DFT-LDA predicts that NiAuSn2 (space group P-3m1, No. 164) has an atomic volume of 18.8 Å^3/atom. DD-r²SCANH gives ordered Sc0.5Al0.5N (space group Pmc21, No. 26) (ε_[010] = -0.75%, uniaxial) a calculated energy gap of 3.44 eV. DD-RSH-CAM gives NaCl2 (space group I4/mmm) a calculated minimum vertical band gap of 7.150 eV. HISS gives RhCu2In (space group I-4m2, No. 119) an atomic volume of 14.3 Å^3/atom. DFT-LDA gives Cr4PdGaS8 (space group F-43m) a density of states within about 0.4 eV of the Fermi energy of 0.503 states/eV per atom, a spin polarization near EF of 56.78 % and a largest local spin magnetic moment μ_spin of 2.746 μB. rSCAN gives L12 CrPd3 (remark: not the ground state) a net magnetic moment μ of 0.80 μB/atom. TASK gives MgAl2Se2S2 (space group P2) a directional harmonic mean hole mass ⟨1/mh*⟩⁻¹ of 1.025 m_0. PET-MAD-S 1.6 (machine-learned potential) gives YGeTe (space group P4/nmm, No. 129) a G_VRH of 36.55 GPa, an E_VRH of 90.33 GPa, a C11 of 109.3 GPa, a C12 of 38.74 GPa, a C13 of 36.67 GPa and a C33 of 77.42 GPa. r2SCAN meta-GGA predicts that corundum-type V2O3 (space group R-3c, No. 167) (ε_[0001] = +0.8%, uniaxial) has a softest optical mode frequency at q = 0 (negative if unstable) of 172.7 1/cm. HSE06 hybrid DFT gives hexagonal Gd2O3 a softest optical mode frequency at q = 0 (negative if unstable) of 103.7 1/cm. DFT (PBEsol) gives CsK2F3 (space group P-3m1, No. 164) an atomic volume of 21.1 Å^3/atom. SevenNet-l3i5 (machine-learned potential) predicts that MgAg2SnTe4 (space group I-4, No. 82) has a ΔEf of -0.34 eV/atom.